r2SCAN+U run on rhombohedral neodymium ferroborate (NdFe3(BO3)4) (R32), (11-23) facet, O-terminated, with a half layer of O, Nd, a half layer of B, a half layer of O, O, BO, a half layer of Fe and O beneath, from the bulk band edges (remark: 4f levels left out) finished: electron affinity χ = 4.16 eV
r²SCAN run on FeRuO4 (P21/c), (11-1) surface, ending in O over FeRuO2, from the bulk band edges finished: electron affinity χ = 6.28 eV
HSE run on monoclinic Ag2GeTe3 (010) (Cc), Te-terminated, with GeTe beneath, from the bulk band edges finished: electron affinity χ = 4.78 eV
HSE run on tetragonal Hg2Cd3SeS4 (001) (I-4m2), terminated by a half layer of Hg, with S beneath, from the bulk band edges finished: electron affinity χ = 4.91 eV
HSE run on Sr3AlAs3 (Cmce), (201) surface, ending in Sr over As, Sr, As, Al, Sr, As and Sr, from the bulk band edges finished: electron affinity χ = 2.06 eV
r²SCAN run on LiEu4(CN2)3I3 (P63/mmc), (10-10) surface, ending in I over 2 Eu, from the bulk band edges finished: electron affinity χ = 1.53 eV
HSE run on rhombohedral In6WO12 (10-11) (R-3), InO2-terminated, with In beneath, from the bulk band edges finished: electron affinity χ = 4.23 eV
HSE run on orthorhombic tantalum pentoxide (Ta2O5) (Pmma), (102) facet, terminated by a half layer of TaO, with O beneath, from the bulk band edges finished: electron affinity χ = 3.38 eV [measured: Ta2O5 (phase not stated): electron affinity 3.3 eV]
HSE run on orthorhombic CdZnO2 (010) (Pna2_1), O-terminated, with CdZn beneath, from the bulk band edges finished: electron affinity χ = 5.10 eV
HSE run on Cd3(BO3)2 (Pnnm), (010) surface, ending in O over B, 2 O and 3 Cd, from the bulk band edges finished: electron affinity χ = 5.56 eV
HSE run on scandium aluminate perovskite (001), terminated by 2 O, with O beneath, from the bulk band edges finished: electron affinity χ = 1.08 eV
HSE run on wolframite indium tantalate (11-1), O-terminated, with O and O beneath, from the bulk band edges finished: electron affinity χ = 3.18 eV
HSE run on Li2NbF6 (P-31m), (10-11) surface, ending in F over F and Li, from the bulk band edges finished: electron affinity χ = 3.95 eV
HSE run on monoclinic CaSb2F8 (20-1) (C2/m), F-terminated, with F beneath, from the bulk band edges finished: electron affinity χ = 1.16 eV
r2SCAN+rVV10 run on cubic MgHg3Te4 (210) (P-43m), terminated by a half layer of Hg, with a half layer of Te, Mg (out of MgHg) and 2 Te beneath, from the bulk band edges finished: electron affinity χ = 4.74 eV
HSE run on tetragonal Li2EuGeS4 (100) (I-42m), terminated by 2 S, with Li2EuGe beneath, from the bulk band edges finished: electron affinity χ = 4.12 eV
r2SCAN+rVV10 run on orthorhombic Cd3TeSe2 (010) (Fdd2), Se-terminated, with Cd2Te beneath, from the bulk band edges finished: electron affinity χ = 4.82 eV
r²SCAN run on rhombohedral ScGa(BO3)2 (10-11) (R-3), terminated by a half layer of Ga, with O beneath, from the bulk band edges finished: electron affinity χ = 3.53 eV
HSE run on SrCuScTe2S (Cmcm), (011) surface, ending in Cu over Te, from the bulk band edges finished: electron affinity χ = 4.26 eV
r²SCAN run on CuAlTeS (Cc), (11-1) surface, ending in Cu over S and Cu, from the bulk band edges finished: electron affinity χ = 3.33 eV
r2SCAN+U run on NiTa2O6 (P42/mnm), (100) surface, ending in 3 O over NiTa2, from the bulk band edges finished: electron affinity χ = 5.06 eV
HSE run on orthorhombic YAgHfS4 (011) (Imma), terminated by a half layer of Y, with Ag beneath, from the bulk band edges finished: electron affinity χ = 2.94 eV
r2SCAN+U run on tetragonal Cs3MnF7 (110) (P4/mbm), terminated by a half layer of Cs2F2, with Cs beneath, from the bulk band edges finished: electron affinity χ = 3.33 eV
r²SCAN run on orthorhombic Y3VO7 (001) (C222_1), O-terminated, with O and YV beneath, from the bulk band edges finished: electron affinity χ = 4.60 eV